DFT results

1. native oxide of tungsten, modeled as amorphous WO3 with 4.1 OH per nm², reaction O-H* + RuCpEt(CO)2 → O-Ru(C5H5)(CO)2* + C2H6 (RuCpEt(CO)2 = dicarbonyl(cyclopentadienyl)(ethyl)ruthenium), A = 1.46 nm², P = 10 Pa: transition-state theory on HSE06-D3(BJ)//r²SCAN+rVV10 (remark: not checked against measurements; one patch of a glass that a learned potential made) Arrhenius activation energy of desorption of the gaseous product (250 °C) 0.24 eV, log10 of the rate constant of desorption of the gaseous product in s⁻¹ (250 °C) 11.5
2. splitting of the Si–Si bond of the Si model cluster SiH2(SiH3)-SiH3 by HF acting with HCl under aqueous conditions, 3 extra explicit H2O, [preassociated etchant] = 1 M, direct route, no adduct: r²SCAN-D4/SMD//B3LYP-D4 (remark: this method missed its lab check) Gibbs energy of the transition state relative to the separated reactants (Si-F forms, Si-Si breaks and 3 H transfers, 25 °C) 133.1 kJ/mol, Gibbs energy of the product complex relative to the separated reactants (25 °C) -41.8 kJ/mol